DFT results

At the LDA level, ordered Zn₀.₈Hg₀.₂O [I4/m, tetragonal] shows a formation energy of -1.5 eV/atom. At the HSE06 level, Sc₅Te [P4/mmm, tetragonal] (remark: doubtful: it includes the strain energy of another functional's geometry) shows a formation energy of -0.4 eV/atom. According to SCAN, Cs₂Te₅ [C2/m, monoclinic] (remark: doubtful: it includes the strain energy of another functional's geometry) has a formation energy of -0.7 eV/atom. At the SevenNet-l3i5 (machine-learned potential) level, GeLi₂S₂Se₂Sr [C2, monoclinic] shows a formation energy of -1.2 eV/atom. According to SevenNet-0 (machine-learned potential), LaMgNi₂Sb₂ [P-3m1, trigonal] has a formation energy of -0.6 eV/atom. At the r2SCAN+rVV10 level, LaNiGe2Sn [I4mm] shows a formation energy of -0.6 eV/atom. According to HSE06, Pb2CdSn2S5 [R-3m] has a formation energy of -0.5 eV/atom. At the r²SCAN level, In₂Ni₃Sn [R32, rhombohedral] shows a formation energy of -0.1 eV/atom. At the r2SCAN+rVV10 level, CaKO₄PbRb [P2/m, monoclinic] shows a formation energy of -1.9 eV/atom. At the r²SCAN level, LaTi3 [P-6m2] shows a formation energy of 0.3 eV/atom. At the r²SCAN level, Hf₂N₃Ru [Immm, orthorhombic] shows a formation energy of -1.2 eV/atom. According to GGA-PBEsol, FeI₄Li [I-4, tetragonal] has a formation energy of -0.7 eV/atom.